First-principles data

## 1L-Ga2Se3 (α-In2Se3 type), at -4% biaxial strain, uniform polarization reversal at fixed lattice, at the transition state
r2SCAN+rVV10 results
remark: not checked against measurements
shortest Ga–Se bond length for 5-coordinate Ga: 2.33 Å
largest Ga–Se interatomic distance for Ga with 5 neighbours: 3.41 Å